We ran DFT-r2SCAN on dissolved Si in VN [P-6m2] (rich limits set by the pure elements or spontaneous vacancies, ignoring other compounds) (remark: this method missed its lab check; this route is in doubt) and found that its equilibrium activation energy Q for diffusion via V vacancies in the V-rich limit, measured from its lowest-energy site is 6.50 eV, its activation energy for N-vacancy-mediated diffusion at equilibrium under V-rich conditions, referenced to the most stable site is 4.60 eV, its activation energy for V-vacancy-mediated diffusion at equilibrium under N-rich conditions, referenced to the most stable site is 3.79 eV and its N-rich equilibrium activation enthalpy of diffusion via V_N, with its most stable site as the zero of energy is 12.73 eV.